Compound  Case  Method  Remark  Result
transition state of the gas-phase protolysis Ru(C2H5)Cp(CO)2 + HCOOH → Ru(C2H5)(HCOO)(CO)2 + CpH  reaction path with 2S+1 = 1  ωB97X-V  -  unsigned imaginary frequency νi 1379 cm^-1; total Hirshfeld charge of the reactant 1 fragment 0.10 e
first-order saddle point on the gas-phase ligand-exchange pathway from GeH4 + Zn(C2H5)2 to GeH3CH2CH3 + ZnH(C2H5)  reaction path with 2S+1 = 1  ωB97X-D3(BJ)  -  unsigned imaginary frequency νi 390 cm^-1; d(Ge–Zn) of the additional bond between the reactants 2.57 Å; bond order (Mayer) of the additional Ge···Zn bonding interaction between the reactants 0.35; total Hirshfeld charge of the reactant 1 fragment -0.06 e
transition state of the gas-phase oxidative addition Ru(tmm)(CO)2 + Si2H6 → Ru(SiH3)2(tmm)(CO)2  singlet path; tmm: trimethylenemethane  ωB97X-D3(BJ)  -  unsigned imaginary frequency νi 364 cm^-1; total Hirshfeld charge of the reactant 1 fragment 0.04 e
the transition state of the gas-phase ligand exchange Ru(CH3)Cp(CO)2 + AlH3 → RuHCp(CO)2 + AlH2(CH3)  singlet path  ωB97X-D3(BJ)  -  unsigned imaginary frequency νi 479 cm^-1; d(Ru–Al) of the additional bond between the reactants 2.97 Å; bond order (Mayer) of the additional Ru···Al bonding interaction between the reactants 0.22; total Hirshfeld charge of the reactant 1 fragment 0.38 e
the transition state of the gas-phase reaction MoH2Cp2 + Si(OH)(NH2)3 → MoH(OSi(NH2)3)Cp2 + H2  singlet path; second reactant: a molecular model of a silanol on nitride; surface modeled: silicon nitride  ωB97X-D3(BJ)  -  unsigned imaginary frequency νi 654 cm^-1; d(Mo–H) of the additional bond between the reactants 2.35 Å; bond order (Mayer) of the additional Mo···H bonding interaction between the reactants 0.19; total Hirshfeld charge of the reactant 1 fragment 0.51 e
the transition state of the gas-phase silylation CoCp(CO)2 + SiH4 → Co(SiH3)(CO)2 + CpH  triplet path  ωB97X-D3(BJ)  -  unsigned imaginary frequency νi 1142 cm^-1; d(Co–H) of the additional bond between the reactants 1.60 Å; bond order (Mayer) of the additional Co···H bonding interaction between the reactants 0.33; total Hirshfeld charge of the reactant 1 fragment 0.11 e; net unpaired spin population on the atoms from the first reactant 1.98
transition state of the gas-phase reaction MoO2Br2 + SiH(OSiH3)3 → MoO2(Si(OSiH3)3)Br + HBr  singlet path; second reactant: a molecular model of a hydride; surface modeled: silica  ωB97X-D3(BJ)  another of the model's groups binds in the highest saddle, which may lie too low  unsigned imaginary frequency νi 327 cm^-1; r(Mo-H) for the shorter additional inter-reactant bond 2.03 Å; Mo-H Mayer bond index for the shorter of the additional bonds between the reactant fragments 0.19; molybdenum–hydrogen interatomic distance (longer additional reactant–reactant bond) 2.39 Å; bond order (Mayer) of the longer extra molybdenum–hydrogen bond joining the two reactants 0.15; total Hirshfeld charge of the reactant 1 fragment -0.10 e
transition state of the gas-phase ligand exchange Pt(MeCp)(CH3)3 + AlH3 → PtH(MeCp)(CH3)2 + AlH2(CH3)  step 2 of 2 on the singlet surface  ωB97X-D3(BJ)  -  unsigned imaginary frequency νi 126 cm^-1; d(Pt–Al) of the additional bond between the reactants 2.65 Å; bond order (Mayer) of the additional Pt···Al bonding interaction between the reactants 0.32; total Hirshfeld charge of the reactant 1 fragment 0.14 e